formula  system  functional  remark  result
amorphous SiO2 with 4.1 OH per nm²  reaction Mo(MeCp)(CO)2(NO) → Mo(MeCp)(CO)(NO)* + CO (Mo(MeCp)(CO)2(NO) = dicarbonyl(methylcyclopentadienyl)(nitrosyl)molybdenum) at a full inhibitor layer of bis(dimethylamino)dimethylsilane (bound by SiMe2(NMe2)2 + H* → SiC4H12N* + C2H7N; 2.1 per nm²), less one molecule per cell,, 1.45 nm² cell  r²SCAN+rVV10  not checked against measurements; one patch of a glass that a learned potential made; the reference layer relaxed to a lower form; the slab has a lower form  transition-state energy (relative to the separated reactants) 1.32 eV; activation barrier (from the adsorbed state) 2.09 eV; shift of the transition-state energy by the inhibitor (inhibited less uninhibited surface, each at its best site) 0.52 eV; reaction energy (from the separated reactants to the adsorbed products) 1.29 eV; reaction energy (from the separated reactants to the separated products) 1.30 eV
W (110), bare  reaction MoOF4 → MoF4* + O* at a full inhibitor layer of butanethiol (bound by BuSH → C4H9S* + ½ H2; 6.1 per nm²), less one molecule per cell,, 1.48 nm² supercell  rev-vdW-DF2//r²SCAN+rVV10  not checked against measurements; the reference layer relaxed to a lower form; the top may be a constrained point on the way into the layer  transition-state energy (relative to the separated reactants) -1.17 eV; shift of the transition-state energy by the inhibitor (inhibited less uninhibited surface, each at its best site) 2.42 eV
Cu (111), bare  reaction HfCp2Me2 → Hf(C5H5)2Me* + Me* (HfCp2Me2 = bis(cyclopentadienyl)dimethylhafnium) at a full inhibitor layer of pyridine (bound by pyridine → C5H4N* + ½ H2; 4.7 per nm²), less one molecule per cell,, 1.48 nm² supercell  r²SCAN+rVV10  not checked against measurements; from a constrained structure, not a true saddle; its electronic state is in doubt  transition-state energy (relative to the separated reactants) 1.01 eV; activation barrier (from the adsorbed state) 1.74 eV; shift of the transition-state energy by the inhibitor (inhibited less uninhibited surface, each at its best site) 1.37 eV
bare TiN(100)  reaction [C8H17S]* + Mo(CO)6 → [C8H17S]Mo(CO)5* + CO at a full inhibitor layer of 1-octanethiol (bound by OctSH → C8H17S* + ½ H2; 5.6 per nm²), less one molecule per cell,, 1.78 nm² cell  r²SCAN+rVV10  not checked against measurements; from a constrained structure, not a true saddle; the reference layer relaxed to a lower form  transition-state energy (relative to the separated reactants) 2.67 eV
amorphous HfO2 with 6.7 OH per nm²  reaction O-H* + Y(MeCp)3 → O-Y(MeCp)2* + MeCpH (Y(MeCp)3 = tris(methylcyclopentadienyl)yttrium) at a full inhibitor layer of (dimethylamino)trimethylsilane (bound by SiMe3(NMe2) + H* → SiC3H9* + C2H7N; 2.5 per nm²), 1.19 nm² cell  r²SCAN+rVV10  not checked against measurements; a surface atom is drawn up, over an unknown barrier; an unconfirmed saddle; one patch of a glass that a learned potential made  transition-state energy (relative to the separated reactants) 1.69 eV; activation barrier (from the adsorbed state) 2.59 eV; shift of the transition-state energy by the inhibitor (inhibited less uninhibited surface, each at its best site) 2.67 eV
Ru(0001), with a quarter layer of O in hcp hollows (2×2)  reaction Hf(OtBu)4 → Hf(OtBu)3* + OtBu* (Hf(OtBu)4 = tetrakis(tert-butoxo)hafnium), 1.76 nm² cell  RPBE//r²SCAN+rVV10  r2SCAN+rVV10 missed its lab check on barriers; the saddle covers only part of the step; the saddle may be that of another motion  transition-state energy (relative to the separated reactants) 3.07 eV
Mo native oxide, modeled as a-MoO₃ with 4.1 OH/nm²  reaction [C4H9O3P]H* + Ru(EtCp)2 → [C4H9O3P]Ru(EtCp)* + EtCpH (Ru(EtCp)2 = bis(ethylcyclopentadienyl)ruthenium) at a full inhibitor layer of butylphosphonic acid (bound by BuPO3H2 + OH* → PC4H10O3* + H2O; 3.4 per nm²), 1.46 nm² supercell  rev-vdW-DF2//r²SCAN+rVV10  not checked against measurements; its electronic state is in doubt; may be too low, as electrons probably enter the slab's coarsely sampled conduction band; one patch of a glass that a learned potential made  transition-state energy (relative to the separated reactants) 1.72 eV; activation barrier (from the adsorbed state) 2.44 eV; reaction energy (from the separated reactants to the separated products) 2.13 eV
Co (0001), bare  reaction [C5H14NSi]* + CoCp(CO)2 → C5H5* + [C5H14NSi]Co(CO)2* (CoCp(CO)2 = dicarbonyl(cyclopentadienyl)cobalt) at a full inhibitor layer of (dimethylamino)trimethylsilane (bound by SiMe3(NMe2) → SiC5H14N* + ½ H2; 2.0 per nm²), less one molecule per cell,, 1.47 nm² supercell  rev-vdW-DF2//r²SCAN+rVV10  not checked against measurements; from a constrained structure, not a true saddle  transition-state energy (relative to the separated reactants) -0.09 eV; activation barrier (from the adsorbed state) 2.63 eV